According to HSE06, Na2HfSnSe4 (P2/m) has a calculated least direct gap of 0.52 eV, a calculated band gap with spin-orbit coupling of 0.33 eV and a calculated least direct gap with spin-orbit coupling of 0.51 eV.

At the r²SCAN level, β-PaH₃ (Pm3̄n) shows a unscreened plasma energy of free electrons of 2.22 eV, a lowest plasmon of 16.13 eV, a sunlight absorbed by an opaque piece of 54 %, a daylight through a 10 nm film of 52 % and a mean interband ε2 from 800 to 2500 nm of 22.